Relaxed structures from a DFT study of Ru at the coincidence interface of Mo(110) with Ru(0001)

They can include metastable forms and reference structures, such as a clean host or a free molecule. Learned potentials proposed many of the starting structures, and made any amorphous part.

A periodic cell (Mo89Ru65), relaxed in r2SCAN with the first 31 atoms held:
154
Lattice="-5.4571 -7.7175 0 11.8238 -2.5725 0 -0.0549 -0.0776 21.9907" pbc="T T T"
Ru -0.762 -8.306 18.39
Ru -5.352 -7.652 18.4
Ru 6.519 -7.525 18.443
Ru 1.784 -7.045 18.424
Ru 4.373 -6.079 18.427
Ru -0.421 -5.485 18.424
Ru 6.842 -4.699 18.4
Ru 9.372 -3.754 18.443
Ru 4.514 -3.25 18.439
Ru -0.374 -2.723 18.427
Ru 2.247 -1.646 18.439
Ru 4.053 -8.742 18.524
Ru -2.884 -6.584 18.488
Ru 9.046 -6.485 18.524
Ru 7.026 -2.016 18.488
Ru 2.083 -4.283 18.559
Mo -3.232 -7.916 20.695
Mo 2.267 -7.928 20.73
Mo 4.991 -7.882 20.741
Mo 7.729 -7.918 20.704
Mo -0.415 -7.815 20.73
Mo 1.317 -5.367 20.724
Mo 6.768 -5.431 20.709
Mo -1.415 -5.324 20.73
Mo 4.039 -5.251 20.724
Mo 9.545 -5.314 20.741
Mo 0.518 -2.761 20.724
Mo 5.887 -2.788 20.695
Mo 11.262 -2.821 20.709
Mo 3.181 -2.73 20.727
Mo 8.598 -2.744 20.704
Mo 1.399 -9.116 0.95
Mo 4.123 -9.122 0.959
Mo 6.852 -9.124 0.951
Mo -2.243 -6.54 0.95
Mo 0.497 -6.535 0.98
Mo 3.215 -6.535 0.966
Mo 5.945 -6.549 0.966
Mo 8.668 -6.547 0.957
Mo -0.413 -3.969 0.967
Mo 2.313 -3.962 0.97
Mo 5.041 -3.966 0.953
Mo 7.757 -3.977 0.955
Mo 10.489 -3.974 0.964
Mo 1.401 -1.39 0.954
Mo 4.134 -1.386 0.953
Mo -3.142 -7.828 3.186
Mo -0.415 -7.823 3.183
Mo 2.314 -7.827 3.185
Mo 5.04 -7.828 3.185
Mo 7.769 -7.83 3.183
Mo -1.325 -5.252 3.181
Mo 1.406 -5.252 3.192
Mo 4.136 -5.252 3.187
Mo 6.857 -5.256 3.175
Mo 9.59 -5.256 3.188
Mo 0.498 -2.679 3.183
Mo 3.226 -2.678 3.185
Mo 5.948 -2.68 3.187
Mo 8.675 -2.684 3.179
Mo 11.406 -2.685 3.178
Mo 1.406 -9.109 5.41
Mo 4.14 -9.112 5.408
Mo 6.866 -9.114 5.414
Mo -2.232 -6.537 5.415
Mo 0.5 -6.536 5.413
Mo 3.232 -6.536 5.421
Mo 5.958 -6.542 5.418
Mo 8.686 -6.535 5.398
Mo -0.404 -3.964 5.417
Mo 2.323 -3.962 5.42
Mo 5.048 -3.966 5.414
Mo 7.77 -3.965 5.41
Mo 10.499 -3.974 5.402
Mo 1.407 -1.392 5.415
Mo 4.136 -1.388 5.426
Mo -0.408 -7.815 7.624
Mo 2.332 -7.821 7.637
Mo 5.056 -7.83 7.634
Mo 7.793 -7.821 7.632
Mo 6.872 -5.261 7.636
Mo -1.322 -5.243 7.639
Mo 1.418 -5.243 7.638
Mo 9.6 -5.249 7.623
Mo 0.506 -2.672 7.648
Mo 5.959 -2.678 7.648
Mo 8.685 -2.674 7.628
Mo 11.41 -2.684 7.629
Mo -3.143 -7.821 7.656
Mo 4.15 -5.252 7.651
Mo 3.235 -2.67 7.65
Ru 6.871 -9.164 9.782
Mo 0.485 -6.573 9.83
Mo 7.774 -3.97 9.839
Mo 1.437 -9.156 9.871
Mo 4.14 -9.063 9.876
Mo 6.009 -6.656 9.856
Mo -2.296 -6.534 9.879
Mo 3.254 -6.474 9.875
Mo 8.734 -6.501 9.861
Mo 2.327 -3.974 9.891
Mo 5.033 -3.984 9.886
Mo -0.356 -3.933 9.873
Mo 10.442 -3.931 9.852
Mo 1.412 -1.439 9.909
Mo 4.198 -1.296 9.854
Ru 8.073 -7.755 12.024
Ru 1.147 -5.585 12.041
Ru 8.626 -2.36 12.031
Ru 5.673 -8.884 12.123
Ru 0.805 -8.313 12.148
Ru -3.915 -7.804 12.074
Ru -1.291 -6.822 12.133
Ru 3.632 -4.583 12.14
Ru 6.171 -3.359 12.102
Ru 1.266 -2.923 12.137
Ru 3.358 -7.353 12.17
Ru 5.834 -5.996 12.165
Ru 8.371 -5.001 12.156
Ru -1.245 -4.084 12.163
Ru 3.733 -1.925 12.152
Ru -0.82 -1.314 12.209
Ru 6.372 -10.26 14.249
Ru -0.747 -8.271 14.228
Ru 6.548 -7.549 14.233
Ru 1.785 -7.07 14.233
Ru -2.945 -6.59 14.235
Ru -0.458 -5.485 14.231
Ru 9.329 -3.723 14.245
Ru 7.041 -2.066 14.245
Ru 2.201 -1.621 14.245
Ru 4.068 -8.744 14.271
Ru 9.031 -6.474 14.273
Ru 4.284 -6.004 14.255
Ru 6.828 -4.802 14.251
Ru 2.045 -4.334 14.272
Ru 4.54 -3.274 14.251
Ru -0.277 -2.778 14.265
Ru 5.645 -8.841 16.338
Ru 0.865 -8.362 16.329
Ru -3.836 -7.881 16.299
Ru 8.134 -7.755 16.315
Ru 3.365 -7.29 16.349
Ru -1.364 -6.786 16.328
Ru 5.909 -6.094 16.335
Ru 1.138 -5.612 16.296
Ru 8.417 -5.017 16.341
Ru 3.623 -4.561 16.338
Ru -1.188 -4.075 16.349
Ru 10.919 -3.845 16.342
Ru 6.116 -3.341 16.3
Ru 1.304 -2.922 16.339
Ru 8.611 -2.3 16.319
Ru 3.802 -1.841 16.307

A periodic cell (Mo89Ru65), relaxed in r2SCAN with the first 31 atoms held:
154
Lattice="-5.4571 -7.7175 0 11.8238 -2.5725 0 -0.0549 -0.0776 21.9907" pbc="T T T"
Ru -0.762 -8.306 18.39
Ru -5.352 -7.652 18.4
Ru 6.519 -7.525 18.443
Ru 1.784 -7.045 18.424
Ru 4.373 -6.079 18.427
Ru -0.421 -5.485 18.424
Ru 6.842 -4.699 18.4
Ru 9.372 -3.754 18.443
Ru 4.514 -3.25 18.439
Ru -0.374 -2.723 18.427
Ru 2.247 -1.646 18.439
Ru 4.053 -8.742 18.524
Ru -2.884 -6.584 18.488
Ru 9.046 -6.485 18.524
Ru 7.026 -2.016 18.488
Ru 2.083 -4.283 18.559
Mo -3.232 -7.916 20.695
Mo 2.267 -7.928 20.73
Mo 4.991 -7.882 20.741
Mo 7.729 -7.918 20.704
Mo -0.415 -7.815 20.73
Mo 1.317 -5.367 20.724
Mo 6.768 -5.431 20.709
Mo -1.415 -5.324 20.73
Mo 4.039 -5.251 20.724
Mo 9.545 -5.314 20.741
Mo 0.518 -2.761 20.724
Mo 5.887 -2.788 20.695
Mo 11.262 -2.821 20.709
Mo 3.181 -2.73 20.727
Mo 8.598 -2.744 20.704
Mo 1.395 -9.121 0.953
Mo 4.119 -9.127 0.958
Mo 6.846 -9.128 0.953
Mo 5.939 -6.553 0.965
Mo 8.663 -6.551 0.958
Mo -2.249 -6.545 0.952
Mo 0.49 -6.539 0.979
Mo 3.21 -6.539 0.966
Mo -0.418 -3.973 0.966
Mo 2.307 -3.966 0.97
Mo 5.035 -3.97 0.954
Mo 7.753 -3.982 0.953
Mo 10.483 -3.978 0.965
Mo 1.395 -1.395 0.954
Mo 4.129 -1.39 0.952
Mo -3.154 -7.834 3.183
Mo -0.425 -7.831 3.185
Mo 2.305 -7.836 3.181
Mo 5.028 -7.835 3.186
Mo 7.757 -7.838 3.184
Mo -1.339 -5.26 3.18
Mo 1.394 -5.26 3.19
Mo 4.124 -5.259 3.186
Mo 6.847 -5.265 3.178
Mo 9.58 -5.265 3.186
Mo 0.486 -2.685 3.186
Mo 3.214 -2.686 3.184
Mo 5.94 -2.689 3.182
Mo 8.667 -2.693 3.184
Mo 11.395 -2.693 3.178
Mo 1.394 -9.124 5.41
Mo 4.122 -9.123 5.407
Mo 6.849 -9.125 5.41
Mo 0.482 -6.551 5.403
Mo 5.936 -6.55 5.417
Mo -2.247 -6.549 5.41
Mo 3.21 -6.544 5.42
Mo 8.668 -6.55 5.407
Mo -0.419 -3.977 5.42
Mo 2.305 -3.973 5.423
Mo 5.03 -3.976 5.416
Mo 7.757 -3.979 5.41
Mo 10.49 -3.983 5.417
Mo 1.394 -1.404 5.415
Mo 4.127 -1.397 5.409
Mo -3.152 -7.843 7.644
Mo -0.424 -7.835 7.62
Mo 2.308 -7.833 7.637
Mo 5.023 -7.838 7.626
Mo 7.763 -7.844 7.63
Mo -1.334 -5.258 7.637
Mo 1.395 -5.262 7.641
Mo 6.845 -5.273 7.637
Mo 9.579 -5.272 7.624
Mo 5.935 -2.691 7.644
Mo 8.663 -2.692 7.63
Mo 11.392 -2.701 7.638
Mo 4.12 -5.26 7.653
Mo 0.49 -2.692 7.655
Mo 3.216 -2.685 7.65
Mo 6.842 -9.152 9.843
Mo 0.46 -6.585 9.822
Ru 2.314 -3.965 9.819
Mo 7.737 -3.993 9.843
Mo 1.413 -9.174 9.867
Mo 4.129 -9.086 9.867
Mo 5.949 -6.653 9.852
Mo -2.296 -6.549 9.867
Mo 3.211 -6.474 9.88
Mo 8.697 -6.53 9.866
Mo -0.356 -3.951 9.877
Mo 5.014 -3.985 9.897
Mo 10.392 -4.009 9.853
Mo 1.402 -1.424 9.902
Mo 4.175 -1.331 9.863
Ru 8.075 -7.761 12.031
Ru 1.159 -5.583 12.041
Ru 8.629 -2.363 12.033
Ru 0.814 -8.308 12.146
Ru -3.879 -7.825 12.104
Ru -1.29 -6.818 12.146
Ru 3.621 -4.575 12.099
Ru -1.251 -4.076 12.146
Ru 6.181 -3.362 12.1
Ru 1.291 -2.93 12.098
Ru 5.665 -8.866 12.157
Ru 3.383 -7.354 12.152
Ru 5.86 -5.994 12.185
Ru 8.386 -5.005 12.158
Ru 3.754 -1.907 12.183
Ru -0.795 -1.285 12.186
Ru -0.734 -8.265 14.234
Ru 6.557 -7.538 14.244
Ru 1.794 -7.063 14.223
Ru -2.934 -6.582 14.245
Ru 4.292 -5.992 14.245
Ru -0.446 -5.478 14.223
Ru 9.343 -3.72 14.244
Ru 4.547 -3.285 14.247
Ru -0.266 -2.767 14.245
Ru 7.043 -2.061 14.245
Ru 2.196 -1.625 14.248
Ru 6.382 -10.256 14.261
Ru 4.068 -8.74 14.285
Ru 9.041 -6.468 14.283
Ru 6.839 -4.793 14.258
Ru 2.05 -4.329 14.272
Ru 5.646 -8.836 16.342
Ru 0.871 -8.358 16.329
Ru -3.828 -7.881 16.302
Ru 8.138 -7.753 16.32
Ru 3.368 -7.285 16.348
Ru -1.357 -6.782 16.329
Ru 5.91 -6.087 16.338
Ru 1.143 -5.609 16.295
Ru 8.425 -5.014 16.342
Ru 3.625 -4.56 16.336
Ru -1.179 -4.07 16.348
Ru 6.117 -3.337 16.299
Ru 1.305 -2.921 16.335
Ru 8.614 -2.302 16.321
Ru 3.807 -1.841 16.307
Ru -0.898 -1.273 16.339

A periodic cell (Mo89Ru65), relaxed in r2SCAN with the first 31 atoms held:
154
Lattice="-5.4571 -7.7175 0 11.8238 -2.5725 0 -0.0549 -0.0776 21.9907" pbc="T T T"
Ru -0.762 -8.306 18.39
Ru -5.352 -7.652 18.4
Ru 6.519 -7.525 18.443
Ru 1.784 -7.045 18.424
Ru 4.373 -6.079 18.427
Ru -0.421 -5.485 18.424
Ru 6.842 -4.699 18.4
Ru 9.372 -3.754 18.443
Ru 4.514 -3.25 18.439
Ru -0.374 -2.723 18.427
Ru 2.247 -1.646 18.439
Ru 4.053 -8.742 18.524
Ru -2.884 -6.584 18.488
Ru 9.046 -6.485 18.524
Ru 7.026 -2.016 18.488
Ru 2.083 -4.283 18.559
Mo -3.232 -7.916 20.695
Mo 2.267 -7.928 20.73
Mo 4.991 -7.882 20.741
Mo 7.729 -7.918 20.704
Mo -0.415 -7.815 20.73
Mo 1.317 -5.367 20.724
Mo 6.768 -5.431 20.709
Mo -1.415 -5.324 20.73
Mo 4.039 -5.251 20.724
Mo 9.545 -5.314 20.741
Mo 0.518 -2.761 20.724
Mo 5.887 -2.788 20.695
Mo 11.262 -2.821 20.709
Mo 3.181 -2.73 20.727
Mo 8.598 -2.744 20.704
Mo 1.395 -9.12 0.949
Mo -2.249 -6.545 0.947
Mo 4.117 -9.125 0.958
Mo 6.846 -9.128 0.954
Mo 5.938 -6.552 0.965
Mo 8.663 -6.551 0.959
Mo 0.489 -6.538 0.981
Mo 3.21 -6.538 0.965
Mo -0.418 -3.972 0.964
Mo 2.307 -3.965 0.974
Mo 5.036 -3.97 0.952
Mo 7.751 -3.98 0.952
Mo 10.484 -3.977 0.967
Mo 1.395 -1.393 0.952
Mo 4.129 -1.389 0.953
Mo -3.154 -7.835 3.186
Mo -0.425 -7.829 3.181
Mo 2.303 -7.834 3.185
Mo 5.029 -7.834 3.186
Mo 7.757 -7.837 3.182
Mo -1.338 -5.259 3.183
Mo 1.397 -5.258 3.186
Mo 4.125 -5.258 3.188
Mo 6.847 -5.264 3.178
Mo 9.577 -5.262 3.181
Mo 0.485 -2.685 3.19
Mo 3.215 -2.685 3.18
Mo 5.937 -2.687 3.186
Mo 8.665 -2.69 3.183
Mo 11.393 -2.693 3.173
Mo 1.39 -9.119 5.412
Mo 4.122 -9.121 5.406
Mo 6.851 -9.126 5.414
Mo 5.941 -6.553 5.418
Mo -2.248 -6.549 5.412
Mo 0.48 -6.544 5.414
Mo 3.214 -6.544 5.416
Mo 8.671 -6.549 5.41
Mo -0.419 -3.969 5.405
Mo 2.307 -3.971 5.42
Mo 5.033 -3.976 5.412
Mo 7.754 -3.976 5.41
Mo 10.484 -3.979 5.414
Mo 1.389 -1.405 5.402
Mo 4.12 -1.399 5.423
Mo -3.162 -7.847 7.644
Mo -0.428 -7.826 7.62
Mo 2.306 -7.832 7.632
Mo 5.03 -7.841 7.628
Mo 7.765 -7.845 7.636
Mo -1.338 -5.257 7.638
Mo 1.397 -5.254 7.634
Mo 4.125 -5.259 7.65
Mo 6.851 -5.273 7.638
Mo 9.578 -5.272 7.622
Mo 5.936 -2.688 7.647
Mo 8.664 -2.69 7.63
Mo 11.392 -2.697 7.637
Mo 0.485 -2.689 7.653
Mo 3.219 -2.679 7.65
Mo 0.472 -6.581 9.823
Ru -2.323 -6.52 9.778
Mo 7.735 -3.987 9.842
Mo 1.407 -9.178 9.86
Mo 4.12 -9.079 9.862
Mo 6.856 -9.148 9.853
Mo 5.97 -6.661 9.853
Mo 3.209 -6.49 9.878
Mo 8.715 -6.508 9.881
Mo -0.386 -3.984 9.873
Mo 2.296 -3.981 9.892
Mo 5.01 -3.992 9.887
Mo 10.395 -3.997 9.857
Mo 1.399 -1.423 9.879
Mo 4.188 -1.288 9.861
Ru 8.101 -7.79 11.998
Ru 1.156 -5.597 12.028
Ru 8.631 -2.367 12.028
Ru 5.659 -8.873 12.146
Ru 0.808 -8.297 12.138
Ru -3.869 -7.838 12.112
Ru -1.308 -6.802 12.12
Ru 3.646 -4.591 12.133
Ru 6.175 -3.365 12.11
Ru 1.266 -2.913 12.133
Ru 3.746 -1.929 12.142
Ru 3.386 -7.351 12.169
Ru 5.856 -5.998 12.182
Ru 8.385 -5.006 12.158
Ru -1.24 -4.062 12.183
Ru -0.804 -1.291 12.193
Ru -0.738 -8.259 14.212
Ru 6.567 -7.543 14.233
Ru 1.797 -7.07 14.227
Ru -2.93 -6.585 14.243
Ru -0.45 -5.49 14.216
Ru 9.339 -3.719 14.248
Ru 7.043 -2.062 14.24
Ru 2.209 -1.624 14.249
Ru 6.385 -10.259 14.254
Ru 4.069 -8.743 14.287
Ru 9.035 -6.47 14.286
Ru 4.296 -6.001 14.258
Ru 6.837 -4.797 14.257
Ru 2.047 -4.332 14.263
Ru 4.545 -3.273 14.252
Ru -0.271 -2.769 14.262
Ru 5.649 -8.837 16.341
Ru 0.866 -8.358 16.326
Ru -3.828 -7.88 16.303
Ru 8.138 -7.757 16.318
Ru -1.356 -6.783 16.328
Ru 5.916 -6.091 16.339
Ru 1.14 -5.612 16.288
Ru 8.422 -5.013 16.343
Ru 3.624 -4.56 16.336
Ru -1.178 -4.074 16.349
Ru 6.118 -3.338 16.3
Ru 1.308 -2.922 16.338
Ru 8.612 -2.301 16.322
Ru 3.809 -1.84 16.304
Ru -0.899 -1.27 16.34
Ru 3.368 -7.288 16.351

A periodic cell (Mo89Ru65), relaxed in r2SCAN with the first 31 atoms held:
154
Lattice="-5.4571 -7.7175 0 11.8238 -2.5725 0 -0.0549 -0.0776 21.9907" pbc="T T T"
Ru -0.762 -8.306 18.39
Ru -5.352 -7.652 18.4
Ru 6.519 -7.525 18.443
Ru 1.784 -7.045 18.424
Ru 4.373 -6.079 18.427
Ru -0.421 -5.485 18.424
Ru 6.842 -4.699 18.4
Ru 9.372 -3.754 18.443
Ru 4.514 -3.25 18.439
Ru -0.374 -2.723 18.427
Ru 2.247 -1.646 18.439
Ru 4.053 -8.742 18.524
Ru -2.884 -6.584 18.488
Ru 9.046 -6.485 18.524
Ru 7.026 -2.016 18.488
Ru 2.083 -4.283 18.559
Mo -3.232 -7.916 20.695
Mo 2.267 -7.928 20.73
Mo 4.991 -7.882 20.741
Mo 7.729 -7.918 20.704
Mo -0.415 -7.815 20.73
Mo 1.317 -5.367 20.724
Mo 6.768 -5.431 20.709
Mo -1.415 -5.324 20.73
Mo 4.039 -5.251 20.724
Mo 9.545 -5.314 20.741
Mo 0.518 -2.761 20.724
Mo 5.887 -2.788 20.695
Mo 11.262 -2.821 20.709
Mo 3.181 -2.73 20.727
Mo 8.598 -2.744 20.704
Mo 1.404 -9.117 0.95
Mo 4.128 -9.123 0.958
Mo 6.857 -9.125 0.951
Mo -2.238 -6.541 0.952
Mo 0.502 -6.537 0.98
Mo 3.219 -6.535 0.964
Mo 5.95 -6.549 0.968
Mo 8.674 -6.548 0.955
Mo -0.407 -3.969 0.965
Mo 2.318 -3.963 0.97
Mo 5.046 -3.967 0.952
Mo 7.763 -3.978 0.953
Mo 10.494 -3.975 0.963
Mo 1.406 -1.391 0.953
Mo 4.14 -1.387 0.951
Mo -3.13 -7.83 3.181
Mo -0.403 -7.825 3.183
Mo 2.325 -7.829 3.185
Mo 5.047 -7.826 3.18
Mo 7.777 -7.832 3.184
Mo -1.316 -5.255 3.179
Mo 1.415 -5.253 3.19
Mo 4.142 -5.251 3.188
Mo 6.865 -5.258 3.173
Mo 9.598 -5.258 3.182
Mo 0.506 -2.68 3.184
Mo 3.236 -2.679 3.184
Mo 5.959 -2.682 3.185
Mo 8.685 -2.684 3.181
Mo 11.414 -2.686 3.174
Mo 1.424 -9.114 5.413
Mo 4.153 -9.114 5.41
Mo 6.882 -9.109 5.395
Mo -2.213 -6.542 5.409
Mo 0.515 -6.538 5.414
Mo 3.242 -6.535 5.42
Mo 5.965 -6.541 5.414
Mo 8.694 -6.544 5.394
Mo -0.394 -3.966 5.415
Mo 2.333 -3.962 5.423
Mo 5.063 -3.968 5.415
Mo 7.786 -3.969 5.409
Mo 10.516 -3.971 5.409
Mo 1.42 -1.393 5.412
Mo 4.156 -1.393 5.422
Mo -3.119 -7.825 7.642
Mo -0.384 -7.819 7.619
Mo 2.351 -7.825 7.643
Mo 5.067 -7.833 7.634
Mo 7.803 -7.83 7.629
Mo 4.164 -5.251 7.649
Mo 6.898 -5.261 7.641
Mo 9.606 -5.269 7.603
Mo -1.299 -5.24 7.641
Mo 1.432 -5.24 7.644
Mo 0.522 -2.673 7.646
Mo 3.254 -2.672 7.647
Mo 8.704 -2.679 7.627
Mo 11.436 -2.678 7.622
Mo 5.986 -2.685 7.652
Ru 10.474 -3.961 9.672
Mo 6.872 -9.168 9.841
Mo 0.498 -6.577 9.833
Mo 1.461 -9.163 9.865
Mo 4.166 -9.065 9.894
Mo 6.031 -6.643 9.853
Mo -2.267 -6.528 9.864
Mo 3.263 -6.476 9.885
Mo 8.768 -6.484 9.868
Mo 2.339 -3.979 9.888
Mo 5.053 -3.995 9.882
Mo 7.821 -3.957 9.863
Mo -0.326 -3.923 9.892
Mo 1.477 -1.42 9.896
Mo 4.231 -1.308 9.859
Ru 8.063 -7.753 12.016
Ru 1.138 -5.585 12.048
Ru 0.805 -8.308 12.147
Ru -3.901 -7.835 12.112
Ru -1.303 -6.819 12.143
Ru 3.628 -4.576 12.141
Ru 6.156 -3.362 12.101
Ru 1.249 -2.903 12.127
Ru 8.597 -2.344 12.057
Ru 3.717 -1.919 12.15
Ru -0.863 -1.302 12.123
Ru 5.65 -8.858 12.153
Ru 3.351 -7.35 12.176
Ru 5.817 -6.007 12.184
Ru 8.356 -5.002 12.164
Ru -1.254 -4.092 12.166
Ru 6.354 -10.278 14.231
Ru -0.749 -8.266 14.233
Ru 6.55 -7.541 14.244
Ru 1.776 -7.066 14.238
Ru -2.951 -6.583 14.24
Ru -0.462 -5.482 14.236
Ru 9.331 -3.719 14.23
Ru 4.532 -3.269 14.25
Ru -0.293 -2.755 14.236
Ru 7.028 -2.062 14.247
Ru 2.193 -1.621 14.25
Ru 4.06 -8.738 14.287
Ru 9.03 -6.469 14.281
Ru 4.275 -5.998 14.264
Ru 6.814 -4.8 14.255
Ru 2.036 -4.328 14.268
Ru 5.645 -8.843 16.337
Ru 0.862 -8.36 16.332
Ru -3.844 -7.879 16.299
Ru 8.132 -7.754 16.318
Ru -1.369 -6.783 16.329
Ru 5.905 -6.092 16.341
Ru 1.135 -5.606 16.296
Ru 8.416 -5.01 16.337
Ru 3.616 -4.557 16.34
Ru -1.186 -4.066 16.343
Ru 10.914 -3.844 16.338
Ru 6.11 -3.339 16.3
Ru 1.294 -2.917 16.333
Ru 8.607 -2.303 16.318
Ru 3.798 -1.84 16.308
Ru 3.359 -7.287 16.352

A periodic cell (Mo89Ru65), relaxed in r2SCAN with the first 31 atoms held:
154
Lattice="-5.4571 -7.7175 0 11.8238 -2.5725 0 -0.0549 -0.0776 21.9907" pbc="T T T"
Ru -0.762 -8.306 18.39
Ru -5.352 -7.652 18.4
Ru 6.519 -7.525 18.443
Ru 1.784 -7.045 18.424
Ru 4.373 -6.079 18.427
Ru -0.421 -5.485 18.424
Ru 6.842 -4.699 18.4
Ru 9.372 -3.754 18.443
Ru 4.514 -3.25 18.439
Ru -0.374 -2.723 18.427
Ru 2.247 -1.646 18.439
Ru 4.053 -8.742 18.524
Ru -2.884 -6.584 18.488
Ru 9.046 -6.485 18.524
Ru 7.026 -2.016 18.488
Ru 2.083 -4.283 18.559
Mo -3.232 -7.916 20.695
Mo 2.267 -7.928 20.73
Mo 4.991 -7.882 20.741
Mo 7.729 -7.918 20.704
Mo -0.415 -7.815 20.73
Mo 1.317 -5.367 20.724
Mo 6.768 -5.431 20.709
Mo -1.415 -5.324 20.73
Mo 4.039 -5.251 20.724
Mo 9.545 -5.314 20.741
Mo 0.518 -2.761 20.724
Mo 5.887 -2.788 20.695
Mo 11.262 -2.821 20.709
Mo 3.181 -2.73 20.727
Mo 8.598 -2.744 20.704
Mo 1.401 -9.118 0.95
Mo -2.241 -6.542 0.95
Mo 4.124 -9.123 0.96
Mo 6.854 -9.125 0.952
Mo 5.946 -6.55 0.966
Mo 0.498 -6.537 0.98
Mo 3.216 -6.537 0.966
Mo 8.671 -6.548 0.958
Mo -0.411 -3.97 0.965
Mo 2.315 -3.964 0.971
Mo 5.043 -3.968 0.953
Mo 7.759 -3.979 0.953
Mo 10.491 -3.974 0.964
Mo 1.403 -1.392 0.954
Mo 4.136 -1.388 0.953
Mo -3.139 -7.832 3.185
Mo -0.412 -7.825 3.183
Mo 2.316 -7.83 3.187
Mo 5.042 -7.831 3.184
Mo 7.77 -7.835 3.183
Mo -1.324 -5.256 3.184
Mo 1.41 -5.255 3.19
Mo 4.139 -5.255 3.187
Mo 6.859 -5.26 3.177
Mo 9.592 -5.261 3.185
Mo 0.501 -2.682 3.183
Mo 3.23 -2.681 3.186
Mo 5.951 -2.683 3.186
Mo 8.678 -2.686 3.181
Mo 11.408 -2.69 3.179
Mo 1.411 -9.114 5.412
Mo 4.141 -9.115 5.408
Mo 6.868 -9.121 5.408
Mo -2.228 -6.54 5.414
Mo 0.5 -6.538 5.419
Mo 3.235 -6.54 5.418
Mo 5.962 -6.548 5.419
Mo 8.689 -6.542 5.408
Mo -0.401 -3.97 5.417
Mo 2.328 -3.967 5.42
Mo 5.057 -3.974 5.42
Mo 7.775 -3.97 5.41
Mo 10.511 -3.969 5.401
Mo 1.414 -1.396 5.412
Mo 4.143 -1.394 5.421
Mo -0.404 -7.818 7.622
Mo 2.336 -7.826 7.638
Mo 5.055 -7.835 7.635
Mo 7.785 -7.845 7.638
Mo 1.429 -5.251 7.635
Mo 6.886 -5.276 7.648
Mo 9.605 -5.256 7.597
Mo 0.509 -2.686 7.649
Mo 3.243 -2.673 7.647
Mo 5.964 -2.683 7.647
Mo 8.687 -2.69 7.635
Mo 11.408 -2.7 7.638
Mo -3.132 -7.828 7.651
Mo 4.156 -5.259 7.652
Mo -1.321 -5.243 7.651
Mo 6.85 -9.172 9.842
Mo 0.484 -6.575 9.827
Ru 8.785 -6.457 9.815
Mo 10.386 -4.062 9.847
Mo 1.437 -9.154 9.864
Mo 4.155 -9.087 9.87
Mo 6.028 -6.662 9.86
Mo -2.299 -6.518 9.88
Mo 3.257 -6.483 9.884
Mo -0.308 -3.966 9.877
Mo 2.344 -3.975 9.892
Mo 5.042 -3.996 9.879
Mo 7.744 -3.966 9.853
Mo 1.417 -1.424 9.887
Mo 4.212 -1.302 9.862
Ru 8.07 -7.751 12.009
Ru 1.154 -5.592 12.043
Ru 8.616 -2.355 12.037
Ru 0.806 -8.31 12.149
Ru -3.887 -7.835 12.117
Ru -1.295 -6.815 12.139
Ru 8.359 -5.034 12.123
Ru 3.634 -4.58 12.145
Ru -1.278 -4.082 12.124
Ru 6.16 -3.361 12.107
Ru 1.264 -2.911 12.128
Ru 5.658 -8.868 12.161
Ru 3.349 -7.364 12.17
Ru 5.828 -6.006 12.179
Ru 3.726 -1.931 12.151
Ru -0.809 -1.275 12.178
Ru -0.748 -8.268 14.231
Ru 6.559 -7.544 14.236
Ru 1.779 -7.067 14.234
Ru -2.948 -6.576 14.233
Ru -0.459 -5.471 14.222
Ru 6.829 -4.798 14.247
Ru 9.323 -3.728 14.227
Ru -0.289 -2.773 14.241
Ru 7.035 -2.063 14.244
Ru 6.372 -10.261 14.261
Ru 4.063 -8.745 14.284
Ru 9.03 -6.467 14.288
Ru 4.278 -6.005 14.262
Ru 2.04 -4.33 14.268
Ru 4.538 -3.274 14.253
Ru 2.198 -1.622 14.252
Ru 5.646 -8.836 16.34
Ru 0.863 -8.361 16.329
Ru -3.833 -7.877 16.303
Ru 8.135 -7.753 16.32
Ru -1.364 -6.782 16.327
Ru 5.908 -6.091 16.338
Ru 1.134 -5.608 16.294
Ru 8.416 -5.012 16.34
Ru 3.619 -4.56 16.338
Ru -1.184 -4.069 16.346
Ru 10.917 -3.845 16.339
Ru 6.115 -3.342 16.299
Ru 1.297 -2.919 16.334
Ru 8.609 -2.306 16.317
Ru 3.801 -1.841 16.308
Ru 3.362 -7.289 16.351
